Pt2CuGa in #123 was studied in PET-OMat-S (machine-learned potential) (remark: without LO-TO splitting), where its highest zone-center phonon frequency equals 203 cm-1.